Simulation summary

Ba$_4$Mg$_2$BiAsSb$_2$ (Pm, no. 6) was studied in PET-MAD-S 1.6 (machine-learned potential), where its atomic volume equals 37.1 Å³/atom. Within r2SCAN meta-GGA, Cu$_3$Sc$_2$InO$_6$ (C2/m, no. 12) is found to have an atomic volume of 13.2 Å³/atom. AgAl$_5$ (P4/mmm, no. 123) was studied in EAM (force field), where its atomic volume equals 16.6 Å³/atom. MoSi$_5$Sn$_6$ (P3m1, no. 156) was studied in HSE06 hybrid DFT, where its atomic volume equals 27.7 Å³/atom.